First-principles data

compound & symmetry & case & theory & remark & result \\
\hline
MgZnSe2 & Cm & neutral Se vacancy (site 2 of 8), 32-atom cell, from the pure elements & optB86b-vdW & doubtful: it includes the strain energy of another functional's geometry & E$_{form}$ 3.57 eV \\
rhombohedral SnBiSe$_{3}$ & R$\bar{3}$, no. 148 & - & r2SCAN+rVV10 & - & atomic volume 29.4 Å^3/atom \\
tetragonal Zr$_{3}$Mn$_{2}$Zn(101) & P4/mmm, no. 123 & 12.1-Å-thick slab & GAM & doubtful & workfunction 3.38 eV \\
bcc chromium & - & Y at a substitutional site, site fraction 1/32 & r2SCAN+SOC & - & substitution energy E$_{sub}$ 3.99 eV \\
monoclinic Zn$_{3}$SbI$_{3}$ & Pm, no. 6 & neutral vacant I site (site 3 of 3), 28-atom host supercell & PBEsol & - & avg. 1NN radial relaxation around the defect (+ outward, − inward) 0.486 Å; maximum atomic displacement in the host lattice 0.577 Å \\
tetragonal Sc$_{4}$PtIn$_{3}$(110) & P4/mmm, no. 123 & 4.6-Å-thick slab & BEEF-vdW & doubtful & density of electronic states g(E) within roughly 0.2 eV on either side of the Fermi level 0.846 states/eV per atom \\
monoclinic ordered ZnS$_{0.5}$Se$_{0.5}$ & Cm, no. 8 & neutral vacant Zn site (site 2 of 6), 24-atom host supercell & PBEsol & - & avg. 1NN radial relaxation around the defect (+ outward, − inward) -0.167 Å; maximum atomic displacement in the host lattice 0.211 Å \\
tetragonal MgTi$_{2}$Nb & P4/mmm, no. 123 & Hf substituting for Ti, site fraction 1/16 & HSE06 & doubtful: it includes the strain energy of another functional's geometry & substitution energy E$_{sub}$ 0.08 eV \\
tetragonal Pt$_{2}$Ni$_{3}$(101) & I4/mmm, no. 139 & 5.3-Å-thick slab & HSE06 & - & net spin moment 0.71 μB/atom \\
trigonal CsCdBiBr$_{6}$(11$\bar{2}$0) & P312, no. 149 & 10.9-Å-thick slab & r2SCAN+D3(BJ)-ATM+SOC & doubtful: it includes the strain energy of another functional's geometry & surface energy per unit area 0.20 J m⁻² \\
Na2BeS2 & C2/c & O substituting for S, 1 in 12 & HSE06 & - & lattice constant a 8.126 Å; unit-cell parameter b 11.02 Å; c-axis length 5.419 Å; average bond length at the dopant site (2 nearest neighbors) 1.562 Å; volume change per atom -1.996 % \\
rhombohedral CaZn & R$\bar{3}$m, no. 166 & Li substituting for Zn, site fraction 1/14 & SevenNet-0 (machine-learned potential) & - & substitution energy E$_{sub}$ 0.60 eV \\
tetragonal Ta$_{2}$CrB$_{2}$ & P4/mbm, no. 127 & Ga substituting for B, site fraction 1/12 & r2SCAN+rVV10 & - & substitution energy E$_{sub}$ 2.92 eV \\
tetragonal Fe$_{5}$Ni$_{4}$ & I4/mmm, no. 139 & Mn substituting for Fe (next to 4 Fe and 8 Ni), site fraction 1/15 & r2SCAN & - & lattice constant a 7.581 Å; c-axis length 3.576 Å; average bond length at the dopant site (12 nearest neighbors) 2.534 Å; volume change per atom 0.862 % \\
trigonal Zr$_{6}$MnS$_{2}$ & P31m, no. 157 & neutral Ar interstitial, 27-atom host supercell, chemical potentials taken from the elemental phases & HSE06 & doubtful: it includes the strain energy of another functional's geometry & E$_{form}$ 7.87 eV \\
tetragonal V$_{2}$MoPd(110) & P4/mmm, no. 123 & 4.3-Å-thick slab & vdW-DF3-opt2 & doubtful: it includes the strain energy of another functional's geometry & surface energy per unit area 2.38 J m⁻² \\